According to RPBE ΔSCF on r2SCAN+rVV10 geometries, a surface Rh atom (bonded to 9 Rh, and to Cl and Nb of the adsorbate; 0.1 Å above the adsorbate-free surface's top heavy atom; one of 2 alike) beside reacted NbCl5 (split into Cl4Nb (on Rh) and Cl (on Rh)) on adsorbate-free Rh(111) (adsorbed at a surface density of 1.01 × 10¹⁴ per cm²) (remark: its lab check passed, but had no case like this; other products may be lower) has a BE(Rh 3d5/2) relative to the Fermi edge with single-line experimental calibration of 306.95 eV and a Rh 3d5/2 relative binding energy (substrate line set to zero) of -0.27 eV.